Simulation summary

At the r²SCAN level, PrRe4Si2 (Cmmm) shows a stiffness matrix element C11 of 346 GPa, a stiffness matrix element C12 of 128 GPa, a stiffness matrix element C13 of 72.1 GPa, a stiffness matrix element C22 of 274 GPa, a stiffness matrix element C23 of 131 GPa and a stiffness matrix element C33 of 314 GPa. According to r²SCAN, Fe4Pt (I4/m) has a stiffness matrix element C16 of 40.6 GPa.